Within r²SCAN+rVV10, Cs₃La₂TbTe₆ (C2/m) is found to have a minimum terbium–tellurium bond distance d_min of 3.13 Å, a minimum lanthanum–tellurium bond distance d_min of 3.24 Å and a minimum cesium–tellurium bond distance d_min of 3.78 Å.

MnZn₂Ge (P4/mmm) was studied in r2SCAN meta-GGA, where its minimum manganese–germanium bond distance d_min equals 2.69 Å and its shortest Zn–Zn distance equals 2.69 Å.

Ba₅Al₅Bi (P6̄m2) was studied in r2SCAN meta-GGA, where its shortest Al–Al distance equals 2.73 Å, its minimum barium–aluminum bond distance d_min equals 3.51 Å and its minimum barium–bismuth bond distance d_min equals 3.51 Å.

Li₃PaSn₂Se₆ (C2/m) was studied in r2SCAN meta-GGA, where its minimum protactinium–selenium bond distance d_min equals 2.78 Å, its minimum lithium–selenium bond distance d_min equals 2.81 Å and its minimum tin–selenium bond distance d_min equals 2.96 Å.

Within r2SCAN meta-GGA, Rb3KBe2F8 (P-3m1) is found to have a minimum beryllium–fluorine bond distance d_min of 1.51 Å, a minimum potassium–fluorine bond distance d_min of 2.52 Å and a minimum rubidium–fluorine bond distance d_min of 2.64 Å.

La₂Sc₂CBi₂ (I4/mmm) was studied in r²SCAN+rVV10, where its minimum scandium–carbon bond distance d_min equals 2.31 Å, its minimum lanthanum–carbon bond distance d_min equals 2.69 Å and its minimum scandium–bismuth bond distance d_min equals 3.17 Å.

Nb₂V₄Mo₃ (C2/m) was studied in r2SCAN meta-GGA, where its minimum vanadium–molybdenum bond distance d_min equals 2.65 Å, its shortest V–V distance equals 2.65 Å and its minimum niobium–molybdenum bond distance d_min equals 2.68 Å.

Y₂TiNbSi₂ (P4̄m2) was studied in r2SCAN meta-GGA, where its minimum niobium–silicon bond distance d_min equals 2.71 Å, its minimum titanium–silicon bond distance d_min equals 2.71 Å and its minimum yttrium–silicon bond distance d_min equals 2.96 Å.

V₃SeBr₇ (Cm) was studied in r²SCAN+U+rVV10, where its minimum vanadium–selenium bond distance d_min equals 2.48 Å and its minimum vanadium–bromine bond distance d_min equals 2.53 Å.

Within r²SCAN+U, Zn₂FeWO₆ (P2₁/c) is found to have a minimum tungsten–oxygen bond distance d_min of 1.90 Å, a minimum zinc–oxygen bond distance d_min of 1.97 Å and a minimum iron–oxygen bond distance d_min of 2.00 Å.

C₁₈H₃₂CuN₂O₈P₂ (P1̄) was studied in r²SCAN+rVV10, where its minimum hydrogen–oxygen bond distance d_min equals 0.97 Å, its minimum hydrogen–carbon bond distance d_min equals 1.08 Å, its minimum nitrogen–carbon bond distance d_min equals 1.34 Å, its shortest C–C distance equals 1.38 Å, its minimum phosphorus–oxygen bond distance d_min equals 1.52 Å and its minimum copper–oxygen bond distance d_min equals 1.97 Å.

K4SnCl6 (R-3c) was studied in r²SCAN+rVV10, where its minimum tin–chlorine bond distance d_min equals 2.81 Å and its minimum potassium–chlorine bond distance d_min equals 3.11 Å.

SrZn₄Ga₂ (Cmmm) was studied in r2SCAN meta-GGA, where its minimum zinc–gallium bond distance d_min equals 2.55 Å and its minimum strontium–gallium bond distance d_min equals 3.27 Å.

Ba₈Sr₂Mg (C2/m) was studied in r2SCAN meta-GGA, where its minimum barium–magnesium bond distance d_min equals 3.75 Å, its shortest Ba–Ba distance equals 4.04 Å and its minimum barium–strontium bond distance d_min equals 4.17 Å.

Within r2SCAN meta-GGA, NiRu₅Al₆ (Immm) is found to have a minimum ruthenium–aluminum bond distance d_min of 2.52 Å and a minimum nickel–aluminum bond distance d_min of 2.59 Å.

V₂Ru₃Ir₃ (P6̄m2) was studied in r2SCAN meta-GGA, where its minimum vanadium–ruthenium bond distance d_min equals 2.64 Å and its minimum vanadium–iridium bond distance d_min equals 2.65 Å.

MoSb₂S (C2/m) was studied in r2SCAN meta-GGA, where its minimum molybdenum–sulfur bond distance d_min equals 2.37 Å and its shortest Sb–Sb distance equals 2.84 Å.

Within r2SCAN meta-GGA, Co₄Ni₃ (P6₃/m) is found to have a shortest Co–Co distance of 2.45 Å and a shortest Ni–Ni distance of 2.45 Å.

Within r2SCAN meta-GGA, YVFe₂ (P4/mmm) is found to have a minimum vanadium–iron bond distance d_min of 2.55 Å and a minimum yttrium–iron bond distance d_min of 3.05 Å.

KTlOsF6 (C2) was studied in r2SCAN meta-GGA, where its minimum osmium–fluorine bond distance d_min equals 1.91 Å, its minimum potassium–fluorine bond distance d_min equals 2.59 Å and its minimum thallium–fluorine bond distance d_min equals 2.70 Å.

Ba₂Sc₂Bi₂S (I4/mmm) was studied in r²SCAN+rVV10, where its minimum scandium–sulfur bond distance d_min equals 2.47 Å, its minimum barium–sulfur bond distance d_min equals 3.10 Å and its minimum scandium–bismuth bond distance d_min equals 3.24 Å.

Within r2SCAN meta-GGA, WTe₃O₁₂ (P1̄) is found to have a minimum tungsten–oxygen bond distance d_min of 1.89 Å and a minimum tellurium–oxygen bond distance d_min of 1.90 Å.

Within r²SCAN+rVV10, SmYS2I2 (Pmm2) is found to have a minimum yttrium–sulfur bond distance d_min of 2.73 Å, a minimum samarium–sulfur bond distance d_min of 2.75 Å, a minimum yttrium–iodine bond distance d_min of 3.04 Å and a minimum samarium–iodine bond distance d_min of 3.09 Å.

Within r²SCAN+U, Co₄Ta₂O₉ (P3̄c1) is found to have a minimum tantalum–oxygen bond distance d_min of 1.90 Å and a minimum cobalt–oxygen bond distance d_min of 2.03 Å.